Y3IrAu2In3 (P-62m), (10-10) surface plane, t_film = 6.6 Å | LDA (VWN) | density of states within about 0.2 eV of the Fermi level: 0.980 states/eV per atom
Ni3Si4 (C2/m), (001) surface, 4.5 Å film | r2SCAN+rVV10 | density of states within about 0.2 eV of the Fermi level: 0.574 states/eV per atom